Simulation summary

Ca3Ni7B2 [R-3m] by HSE06 with spin–orbit coupling → number density of carriers of each sign without doping at room temperature 7e+20 per cm³, number density of carriers of each sign without doping at 600 K 8e+20 per cm³, number density of carriers of each sign without doping at 900 K 9.5e+20 per cm³
strontium phosphide (SrP) [P-62m] by HSE06 with spin–orbit coupling → number density of carriers of each sign without doping at 600 K 7.7e+14 per cm³, number density of carriers of each sign without doping at 900 K 6.6e+16 per cm³
CuScOSe [P4/nmm] by r2SCAN with spin–orbit coupling → number density of carriers of each sign without doping at 900 K 7.7e+16 per cm³
barium scandium sulfide (Ba₃Sc₂S₆) [I4/mmm] by HSE06 with spin–orbit coupling → number density of carriers of each sign without doping at 900 K 5.4e+14 per cm³
strontium iridium phosphide (SrIrP) [P2₁3] by r2SCAN with spin–orbit coupling (remark: The undoped crystal's own electrons and holes change the coefficient by 10 μV/K or more up to 10²¹ per cm³ at 300 K, up to 10²¹ at 600 K and up to 10²¹ at 900 K, and the second set's often at heavier doping and lower temperature too. Those values hang on the overlap, and on giving electrons and holes the same relaxation time. r2SCAN can close a real gap. HSE06 gives these bands no gap) → number density of carriers of each sign without doping at room temperature 1.3e+21 per cm³, number density of carriers of each sign without doping at 600 K 1.3e+21 per cm³, number density of carriers of each sign without doping at 900 K 1.3e+21 per cm³
intermetallic MgHfPd₂Bi₂ [I-42d] by HSE06 with spin–orbit coupling → number density of carriers of each sign without doping at room temperature 7.6e+18 per cm³, number density of carriers of each sign without doping at 600 K 2.8e+19 per cm³, number density of carriers of each sign without doping at 900 K 6.2e+19 per cm³
stannite CuZn₂InSe₄ by HSE06 with spin–orbit coupling → number density of carriers of each sign without doping at 900 K 4.7e+15 per cm³
Ag₃Sc(AsO₄)₂ [C2/m] by r2SCAN with spin–orbit coupling (remark: The undoped crystal's own electrons and holes change the coefficient by 10 μV/K or more up to 10¹⁸ per cm³ at 900 K, and the second set's often at heavier doping and lower temperature too. Those values hang on the gap, and on giving electrons and holes the same relaxation time. r2SCAN usually makes a gap too narrow. HSE06 gives these bands a gap of 2.61 eV; The holes are so heavy that they may hop rather than move in bands, which the calculation assumes) → number density of carriers of each sign without doping at 900 K 4e+16 per cm³
BiPdSbO6 [P312] by HSE06 with spin–orbit coupling → number density of carriers of each sign without doping at 900 K 2.7e+15 per cm³
CuSe₂Cl [P2₁/c] by HSE06 with spin–orbit coupling → number density of carriers of each sign without doping at 900 K 3.3e+16 per cm³
strontium tin telluride (Sr₃SnTe₄) [P4/mmm] by r2SCAN with spin–orbit coupling (remark: The undoped crystal's own electrons and holes change the coefficient by 10 μV/K or more up to 10¹⁸ per cm³ at 900 K, and the second set's often at heavier doping and lower temperature too. Those values hang on the gap, and on giving electrons and holes the same relaxation time. r2SCAN usually makes a gap too narrow. HSE06 gives these bands a gap of 1.06 eV) → number density of carriers of each sign without doping at 600 K 8.2e+15 per cm³, number density of carriers of each sign without doping at 900 K 2.6e+17 per cm³
K2AuBi [Cmcm] by r2SCAN with spin–orbit coupling (remark: The undoped crystal's own electrons and holes change the coefficient by 10 μV/K or more up to 10¹⁸ per cm³ at 900 K, and the second set's often at heavier doping and lower temperature too. Those values hang on the gap, and on giving electrons and holes the same relaxation time. r2SCAN usually makes a gap too narrow. HSE06 gives these bands a gap of 1.28 eV) → number density of carriers of each sign without doping at 600 K 3.3e+15 per cm³, number density of carriers of each sign without doping at 900 K 2.3e+17 per cm³